Simulation summary

Crystal  Symmetry  Case  Functional  Remark  Result
Ga7AlAs8  F-43m  C on Ga's site, an ordered alloy, on the 4a site with 4 As neighbours at a mean 2.46 Å  r2SCAN with HSE06 band edges  such peaks were too low in GaN; this method missed its lab check on levels  free-to-bound emission peak (radiative hole capture, initial q = 0) 0.90 eV
alpha-aluminium oxide  R3̄c  F-for-O substitution adjacent to a Ca-for-Al substitution, charge 0  r²SCAN  such values missed their lab check, which had only other elements  mean initial-state Al 2p binding energy shift of 2 atoms at 2.4 Å from the defect centre, relative to the pristine crystal 0.34 eV; Al 2p EB(defective) − EB(pristine) in the initial-state picture for an atom 2.6 Å from the defect centre 0.46 eV
beta-gallia  -  F-for-O substitution adjacent to a Ca-for-Ga substitution, charge 0, on the O site with 3 Ga at 1.84 to 1.94 Å and the Ga site with 6 O at 1.94 to 2.07 Å, atom: Ca with 5 O at 2.15 to 2.31 Å and 1 F at 2.25 Å, part of the defect  r2SCAN ΔSCF  such values missed their lab check, which had only other elements  Ca 2p XPS chemical shift vs. Ca on the Ga site (q = -1) 0.86 eV; Ca 2p BE shift due to initial-state effects, relative to the Ca-on-Ga defect at q = -1 0.81 eV; final-state contribution to the Ca 2p core-level shift relative to Ca on the Ga site in charge state -1 0.05 eV
amorphous indium gallium oxide with an atomic In:Ga ratio of 1:1  -  O atom (bonded to 2 In and 1 Ga; to 2 In and 2 Ga without the defect; 1.82 Å from the defect) at an O vacancy with one H 3.0 Å away (charge +1; as H on metal; the missing O was bonded to 2 In and 2 Ga; the metals nearest to the vacant site are In at 2.2 Å, Ga at 2.4 Å, Ga at 2.4 Å, In at 2.8 Å and Ga at 3.4 Å)  LAK on r2SCAN geometries  such values missed their lab check; a learned potential made the glass  electric quadrupole coupling constant C_Q of the O-17 nucleus 5.25 MHz